HISS run on Rb2LiVS4 (Fddd), (010) surface, 6.5 Å film finished: electron affinity χ = 2.71 eV
MACE-MPA-0 (machine-learned potential) run on tetragonal TaNbCrRu (No. 99), (110) surface plane, d_slab = 8.7 Å finished: surface energy = 2.18 J m-2
hybrid DFT (HSE06) run on tetragonal PtS (No. 84) finished: theoretical widest band gap in the vicinity of the Fermi level = 1.212 eV, theoretical E_LUMO − E_HOMO = 1.212 eV [experiment: PtS (tetragonal, B17, P42/mmc): band gap 0.64 eV (polycrystal, thermal gap, p-type)]
hybrid DFT (HSE06) run on cubic Ti2Ni (No. 227), Ag substituting for Ni (AgNi), 1 out of 8 finished: N(E) within ~0.4 eV of E_F = 0.624 states/eV per atom